| crystal | symmetry | system | functional | remark | theoretical electronic band gap [eV] | observed |
|---|---|---|---|---|---|---|
| Rh4Bi4Se3S | No. 146 | - | HISS+SOC | - | 0.81 | - |
| WGe2 | No. 70 | - | DFT (r2SCAN) | - | 0.00 | - |
| CdHgSTe | No. 160 | under biaxial strain of -3.6% in the (10-10) plane, other dimensions fixed | hybrid DFT (HSE06) | - | 0.00 | - |
| cristobalite-type BAsO4 | - | (110) in-plane biaxial strain of -2.4% | hybrid DFT (HSE06) | - | 6.86 | - |
| Ba2SiS4 | No. 11 | same cell size and shape as Sr2SiS4 | DFT (r2SCAN) | - | 3.31 | - |
| LiVS3 | No. 8 | - | PBEsol+DMFT | - | 0.97 | - |
| LaPO4 | I41/a | - | DFT (r2SCAN) | doubtful: two programs disagree under PBEsol | 5.03 | LaPO4 (P21/c): band gap = 8.7 eV |
| ordered Hg0.6Zn0.4Te | No. 119 | uniaxial strain ∥ [001]: +2.4% | hybrid DFT (HSE06) | - | 0.59 | - |
| wurtzite-derived Zn3MoN4 | - | - | DFT (LDA) | - | 2.14 | - |
| MgZn3Ge4As8 | No. 1 | same cell size and shape as MgZn3Si4As8 | r2SCAN+rVV10 | - | 0.85 | - |
| LiLa2CuO2S2 | P-4m2 | +0.8% biaxial strain in the (100) plane | GW (G0W0@HSE06) | - | 3.49 | - |
| AuAsTe4 | C2/m | - | r2SCAN+SOC | - | 0.00 | - |